compound, space group, functional, result
AuMg₄, I4/m, r2SCAN, NN Mg–Au separation 2.80 angstrom
LiGdP4O12, C2/c, r2SCAN, mean Bader basin volume V_Bader of Li 3.1 Å^3; mean Bader basin volume V_Bader of Gd 14.2 Å^3; mean Bader basin volume V_Bader of P 2.8 Å^3; mean Bader basin volume V_Bader of O 16.1 Å^3
GaCu₂NiSc₄, R3̄m, r2SCAN, lightness in the CIE L*a*b* color space 70; a* coordinate in CIELAB color space 0.00; colour coordinate b* 0.00; CIELAB chroma C* 0.00
VAgBr₄, C2/c, r2SCAN+U+rVV10, b-axis hole effective mass 1.5 m_0; hole effective mass at 4° from the c* axis 2.6 m_0; hole effective mass at 4 degrees from the crystallographic a direction 3.5 m_0
Tl6SeI2Br2, C2/m, r2SCAN+rVV10, band center ε_5p − E_VBM of occupied I states -1.98 eV; n(Br 4p) per atom summed over filled states 5.3; band center ε_4p − E_VBM of occupied Br states -2.41 eV
CrMnLa₂O₆, P1̄, r2SCAN+U, effective hole mass mh parallel to [110] 0.69 m_0; hole effective mass along a direction 11° from [11̄0] 4.6 m_0; effective mass of holes at 11° to the c-axis 6.1 m_0
Ru₃LuO₉, P2₁/m, r2SCAN shifted to the HSE06 gap, calculated excess of the optical onset over the energy gap 0.08 eV; direct absorption onset at α = 10 μm⁻¹ 1.64 eV; direct-transition absorption coefficient α(589 nm) 42 per μm; maximum theoretical PV efficiency for a 0.5-micrometer-thick absorber (direct absorption only) 30.1 %
Ti₅H₆, Immm, r2SCAN, mean Bader basin volume V_Bader of Ti 12.9 Å^3; mean Bader basin volume V_Bader of H 6.1 Å^3